Mg substituting for Sc in NaScP2S6 in Fdd2 (1 in 4) was studied in RS-DDH, where its calculated largest eigenvalue gap in the neighborhood of the Fermi level equals 3.489 eV, its calculated gap between the highest occupied and lowest unoccupied levels equals 0.357 eV, its cell spin magnetic moment equals 1 μB and its largest atomic spin magnetic moment equals 0.069 μB.

A N atom occupying a C lattice site (N_C) (next to 4 Si) in orthorhombic SnSi5C6 in C222 (substituted fraction x = 1/12) was studied in MS1, where its calculated largest eigenvalue gap in the neighborhood of the Fermi level equals 1.678 eV and its calculated gap between the highest occupied and lowest unoccupied levels equals 0.000 eV.